Zn-Zr co-doped h-BN-like GaN (16.7% Zn, 16.7% Zr of cation sites), constrained to be planar (fully relaxed, single Ga32Zn8Zr8N48 SQS) was studied in GGA-PBEsol (remark: not checked against measurements), where its a-axis lattice parameter equals 3.396 angstrom and its unit-cell dimension along the c axis equals 4.706 angstrom.